Calculated properties

| formula | symmetry | case | functional | remark | result |
|---|---|---|---|---|---|
| BaSrHf2O6 | P4/mmm | +2.4% shear strain between [110] and [001] | PBEsol | doubtful: the result may have an error that comes from the set-up or the analysis | me* 0.46 m_e |
| Ta4CN3 | R-3m | - | PBE | - | electronic density of states near the Fermi level (within about 0.2 eV) 0.356 states/eV per atom |
| TiC | P63mc | - | SCAN | - | theoretical band-gap energy 0.00 eV |
| Ti3Co3Ge2Si | P-62m | +0.5% biaxial strain in the (0001) plane | PBE | - | net spin moment 0.09 μB/atom |